Relaxed structures from a DFT study of a free-standing 1.23 nm thick (001) film of PdSi (Pnma); 16 atomic layers, both faces Si-terminated and cut 0.73 Å above the next Pd layer

They can include metastable forms, forms that only their symmetry keeps from distorting, and reference structures, such as a clean host or a free molecule. Many lattices were held, and may come from another functional.

A film (8 Pd and 8 Si atoms), relaxed in PBEsol:
16
Lattice="3.4497 0 0 0 5.5894 0 0 0 26.4" pbc="T T F"
Si 0.862 4.538 7.734
Pd 2.587 2.881 8.372
Pd 2.587 0.025 9.037
Si 0.862 1.778 9.657
Si 2.587 3.805 10.626
Pd 0.862 5.575 11.346
Pd 0.862 2.771 12.034
Si 2.587 1.002 12.746
Si 0.862 4.588 13.654
Pd 2.587 2.818 14.366
Pd 2.587 0.015 15.054
Si 0.862 1.784 15.774
Si 2.587 3.812 16.743
Pd 0.862 5.565 17.363
Pd 0.862 2.708 18.028
Si 2.587 1.052 18.666

A film (8 Pd and 8 Si atoms), relaxed in r2SCAN:
16
Lattice="3.4497 0 0 0 5.5894 0 0 0 26.4" pbc="T T F"
Si 0.862 4.55 7.637
Pd 2.587 2.876 8.335
Pd 2.587 0.008 8.973
Si 0.862 1.782 9.632
Si 2.587 3.799 10.586
Pd 0.862 5.582 11.328
Pd 0.862 2.781 12.014
Si 2.587 0.993 12.756
Si 0.862 4.596 13.644
Pd 2.587 2.809 14.386
Pd 2.587 0.007 15.072
Si 0.862 1.79 15.814
Si 2.587 3.807 16.768
Pd 0.862 5.582 17.427
Pd 0.862 2.713 18.065
Si 2.587 1.04 18.763
